Computed values

DFT-r2SCAN run on Mg₆ZnGa intermetallic (Amm2, no. 38) finished: R at λ = 450 nm = 88 %, R at λ = 550 nm = 87 %, R at λ = 633 nm = 86 %, R at λ = 650 nm = 86 %
DFT-r2SCAN run on PdAu₆In intermetallic (Amm2, no. 38) finished: R at λ = 450 nm = 53 %, R at λ = 550 nm = 64 %, R at λ = 633 nm = 70 %, R at λ = 650 nm = 72 %